Calculated properties

compound, space group, system, method, remark, result
Mg2SnGeN4, Pmn21, "Cu substituting for Mg, 1 in 8", hybrid DFT (HSE06), -, theoretical energy of the lowest unoccupied state relative to the highest occupied state 2.194 eV; net magnetic moment of the simulation cell (spin only) 1 μ_B; largest single-site spin moment (m_max) 0.645 μ_B
CdSeTeZn, No. 24, "Bi(Se) center (site 2 of 2), 1 in 8", DFT (LDA), -, theoretical energy of the lowest unoccupied state relative to the highest occupied state 0.000 eV
Hf3S3Se5Ti, -, "Sb(Se) center (site 1 of 5) in a sheet, 1 in 15", TM, -, theoretical energy of the lowest unoccupied state relative to the highest occupied state 0.000 eV
PbS2Sn, No. 2, "V(Pb)× center, 32-atom cell", DFT-PBEsol, -, theoretical energy of the lowest unoccupied state relative to the highest occupied state 0.000 eV
Al3NPAs, P1, "C substituting for P (site 2 of 2), 1 in 8", hybrid DFT (HSE06), doubtful: the cell isn't fully relaxed, theoretical energy of the lowest unoccupied state relative to the highest occupied state 0.000 eV
Ba3Sb3Y, No. 15, "Ti(Y) center, 1 in 4", DFT-PBEsol, "doubtful: the moment doesn't fit the electron count, so bands are partly filled on this k-mesh", theoretical energy of the lowest unoccupied state relative to the highest occupied state 0.000 eV
NaNb3O8, No. 72, "Ti(Nb) center (8-fold site), 1 in 6", DD-PBE0, -, theoretical energy of the lowest unoccupied state relative to the highest occupied state 0.000 eV; net magnetic moment of the simulation cell (spin only) 1 μ_B; largest single-site spin moment (m_max) 0.113 μ_B
F6Ni2Sr, No. 162, "Fe(Ni) center, 1 in 6", HSE12s, -, theoretical energy of the lowest unoccupied state relative to the highest occupied state 4.377 eV; net magnetic moment of the simulation cell (spin only) 14 μ_B; largest single-site spin moment (m_max) 3.660 μ_B
AlCr3Se8Zn2, No. 166, "Cu(i)× center, 28-atom cell", r2SCANh, -, theoretical energy of the lowest unoccupied state relative to the highest occupied state 0.000 eV; net magnetic moment of the simulation cell (spin only) 19 μ_B; largest single-site spin moment (m_max) 3.359 μ_B
As5Ga2In5P2, No. 8, -, DFT-PBEsol, -, theoretical energy of the lowest unoccupied state relative to the highest occupied state 0.000 eV
Be2Cu4PS7Sn2, No. 44, close pair, TM, -, theoretical energy of the lowest unoccupied state relative to the highest occupied state 0.000 eV
N7Nb3Ta2V2, No. 156, -, vdW-DF-C09, -, theoretical energy of the lowest unoccupied state relative to the highest occupied state 0.000 eV
CdMgO4Zn2, No. 82, "Cu(Cd) center, 1 in 5", HLE16, -, theoretical energy of the lowest unoccupied state relative to the highest occupied state 0.273 eV
eulytite (Bi4O12Si3), -, "Rh(Si) center, 1 in 6", hybrid DFT (HSE06), -, theoretical energy of the lowest unoccupied state relative to the highest occupied state 2.317 eV; net magnetic moment of the simulation cell (spin only) 1 μ_B; largest single-site spin moment (m_max) 0.594 μ_B
Ge6SSe4Te, P1, "neutral Cu interstitial, 24-atom cell", hybrid DFT (HSE06), -, theoretical energy of the lowest unoccupied state relative to the highest occupied state 0.000 eV
Mg5O6V, No. 12, "N(O) center (site 2 of 2), 1 in 18", DFT (r2SCAN), -, theoretical energy of the lowest unoccupied state relative to the highest occupied state 0.269 eV